Computed values

[PBEsol] TaCo3 in I4/mmm, constrained to the TaIr3 lattice: bulk modulus B = 65 GPa
[MACE-MPA-0 (machine-learned potential)] MgCo4In3 in P4/mmm: bulk modulus B = 114 GPa
[SevenNet-l3i5 (machine-learned potential)] BaSi4O9 in P-6c2: bulk modulus B = 137 GPa
[rev-vdW-DF2] In6Se5S in P3m1: bulk modulus B = 26 GPa
[WC] LiNbIrAl in F-43m: bulk modulus B = 178 GPa
[MACE-MPA-0 (machine-learned potential)] TaCuAl in Imma: bulk modulus B = 190 GPa
[PET-OMat-S (machine-learned potential)] Mo2Co3Al in P4/mmm: bulk modulus B = 221 GPa
[PET-OMAD-S (machine-learned potential)] Ti2GaC in R3m: bulk modulus B = 134 GPa
[BEEF-vdW] Zr7AlN2 in Fm-3m: bulk modulus B = 138 GPa
[PET-MAD-S 1.6 (machine-learned potential)] Pb4HgSe5 in I4/mmm: bulk modulus B = 47 GPa
[GFN1-xTB (tight binding)] NbWMoSe6 in P3m1 (remark: doubtful: it relaxed to a cell whose proportions differ from the given one's by over 8%): bulk modulus B = 55 GPa
[PBEsol] ZnAl2SiN4 in I-42m, on the lattice of ZnAl2GeN4: bulk modulus B = 168 GPa
[PBEsol] AuBiO2 in P63/mmc: bulk modulus B = 106 GPa
[MACE-MPA-0 (machine-learned potential)] Nb8Mn in I4/mmm: bulk modulus B = 179 GPa
[MACE-MPA-0 (machine-learned potential)] CoCuAl4 in C2/m: bulk modulus B = 125 GPa
[r2SCAN] V3GaC in Pm-3m, constrained to the Ti3GaC lattice: bulk modulus B = 85 GPa